DFT results

Calculations on CsRbZrF6 in P-3m1, No. 164 (-0.75% strain applied along the [1-100] axis) with MACE-MPA-0 (machine-learned potential) yield a volume of 20.5 Å3/atom.

Calculations on VNbC2 in P-6m2, No. 187 with MACE-MPA-0 (machine-learned potential) yield a c44 of 168.3 GPa.

With DFT-PBEsol, we obtain for Ni4AlAs3 in P-6m2, No. 187 (-0.5% strain applied along the [0001] axis) a DOS within ~0.2 eV of E_F of 0.544 states/eV per atom, a strain energy E_s of 0.203 meV per atom and an applied uniaxial stress (σ > 0 for tension) of -0.854 GPa.

Calculations on a sheet of LiGaCl4 with DFT-PBE yield a computed E_gap of 3.34 eV.

With MACE-MPA-0+D3(BJ) (machine-learned potential), we obtain for Cd4Zn2SeS5 in P3m1, No. 156 a softest optical mode frequency at q = 0 (negative if unstable) of 16.99 1/cm.

With DFT-HSE06, we obtain for LiMnF3 in R-3, No. 148 (remark: not the ground state) a computed E_gap of 5.17 eV.

Calculations on As2SiO5 in Cmc21, No. 36 with SevenNet-l3i5 (machine-learned potential) yield a softest optical mode frequency at q = 0 (negative if unstable) of 68.30 1/cm.

Calculations on PdAuSn8 in C222 (-2% biaxial strain in the (001) plane) with DFT-PBE yield a DOS within ~0.2 eV of E_F of 0.383 states/eV per atom and an average in-plane stress (σ_xx + σ_yy)/2 (tensile > 0) of -2.326 GPa.

Calculations on WPO5 in Pnma, No. 62 (-1% strain applied along the [010] axis) with DFT-PBEsol (remark: doubtful) yield a DOS within ~0.4 eV of E_F of 0.369 states/eV per atom.

With DFT-r2SCAN, we obtain for MnCoGe2O6 in C2/c a net spin moment of 0.80 μB/atom.

With DFT-PBE, we obtain for ScGaAl2O6 in R3, No. 146 a conduction-band effective mass of 0.43 m0.

With CHGNet 0.3.0+D3(BJ) (machine-learned potential), we obtain for Pb2ZrSnO6 in R3m (-2.25% uniaxial strain along [0001], other dimensions held) a strain energy E_s of 3.968 meV per atom and an applied uniaxial stress (σ > 0 for tension) of -4.095 GPa.

Calculations on ordered PbS0.5Se0.5 in Pmm2, No. 25 with DFT-PBE (remark: without LO-TO splitting) yield a maximum zone-center phonon frequency (no LO-TO splitting) of 99 1/cm.

With DFT (LDA), we obtain for W3Ge2Si4 in I4/mmm (+2.25% biaxial strain in the (001) plane) a DOS within ~0.2 eV of E_F of 0.136 states/eV per atom.

With DFT-PBEsol, we obtain for BiGaO3 in C2/m, No. 12 (remark: doubtful) a computed E_gap of 1.92 eV.

With EAM (force field), we obtain for Fe6PdNi in P4/mmm, No. 123 (under biaxial strain of -4.5% in the (001) plane, other dimensions fixed) (remark: doubtful: it relaxed to a cell whose proportions differ from the given one's by over 8%) a strain energy E_s of 59.90 meV per atom and an average in-plane stress (σ_xx + σ_yy)/2 (tensile > 0) of -19.34 GPa.

With DFT-PBEsol, we obtain for Ti12Pb2TlSn in P-6m2, No. 187 a mass per unit volume of 7.687 g/cm3, a mean NN distance of 2.880 Å, a lattice constant a of 5.874 Å, a c of 9.484 Å and an average distance from the Pb site to its 12 nearest neighbors of 2.940 Å.

With DFT-PBEsol, we obtain for rhombohedral BiAlO3 in R3c, No. 161 (-1% isotropic strain within the (0001) plane) a volume of 10.8 Å3/atom.

With DFT-PBEsol, we obtain for ScNaInHg in P4/nmm, No. 129 an enthalpy of formation of -0.29 eV atom⁻¹.

With PBE+D3(BJ), we obtain for Sr4BiSb in Cmcm, No. 63 a volume of 37.5 Å3/atom.

Calculations on ordered CuIn0.5Al0.5Se2 in P-3m1, No. 164 (+0.75% strain applied along the [11-20] axis) with DFT-PBE yield a directionally averaged hole effective mass (harmonic mean) of 0.627 m0, a strain energy E_s of 0.180 meV per atom and an applied uniaxial stress (σ > 0 for tension) of 0.364 GPa.

With PET-OMAD-S (machine-learned potential), we obtain for SiSn in Cm (+0.75% biaxial strain in the (001) plane) a strain energy E_s of 0.820 meV per atom and an average in-plane stress (σ_xx + σ_yy)/2 (tensile > 0) of 0.664 GPa.

With revTPSS, we obtain for NbVP2 in Imm2, No. 44 (-4.5% isotropic strain within the (001) plane) a DOS within ~0.2 eV of E_F of 0.286 states/eV per atom and a Fermi velocity averaged over the Fermi surface of 2.892 10⁵ m/s.

With DFT-PBE, we obtain for TaSbO5 in Pmma a volume of 14.5 Å3/atom.